First-principles data

compound  space group  system  functional  remark  ⁶⁷Zn quadrupolar coupling constant C_Q [MHz]  spin density integrated over the atom's Voronoi cell [electrons]
wurtzite ZnO  -  V_Zn, charge -1, spin 1/2, about Cs symmetry, nucleus: Zn with 4 O at 1.89 to 2.02 Å, 5.18 Å from the atom with the most spin, mean of 2 alike  PBEsol on HSE06 geometries  -  -14.8  0.007
InGaZnO4  P2/m  interstitial O, Ga and Zn ordered in rows, charge -1, spin 1/2, about Cs symmetry, nucleus: Zn with 5 O at 1.96 to 2.15 Å, 1.96 Å from the atom with the most spin, mean of 2 alike  DD-PBE0 on HSE06 geometries  this charge is never the stable one; the state is in doubt  -17.4  -0.007